TaZrCN (R-3m), in the unit cell of TaNbCN; TPSS; near-Fermi-level density of states (DOS, window half-width ≈ 0.2 eV) 0.268 states/eV per atom
barium gallium silicide (Ba4Ga3Si) (Pmm2); WC; near-Fermi-level density of states (DOS, window half-width ≈ 0.2 eV) 0.980 states/eV per atom
ε-dititanium nitride, -4.5% axial strain along [001] at fixed cross-section; r²SCAN; near-Fermi-level density of states (DOS, window half-width ≈ 0.2 eV) 0.432 states/eV per atom; strain energy per atom 39.97 meV/atom; σ (uniaxial, tension positive) -24.27 GPa
SnGe2S4Te2 (Cm); r2SCAN+rVV10; near-Fermi-level density of states (DOS, window half-width ≈ 0.2 eV) 0.181 states/eV per atom